Computed values

compound	space group	case	functional	solution energy of Pt [eV]	heat of solution of platinum at its solubility limit [eV]	change in crystal volume on incorporating a single platinum impurity [Å3]
Mo2V2C3	No. 12	dilute Pt dopant	DFT (r2SCAN)	1.86	2.47	0.4
FeCo3	Pm-3m	dilute Pt solute	DFT (r2SCAN)	-0.41	0.05	5.2
Hf6ScN8	No. 225	dilute Pt dopant	DFT (r2SCAN)	1.26	2.00	8.0
Hf6N5	C2/m	dilute Pt solute	DFT (r2SCAN)	1.63	3.88	5.2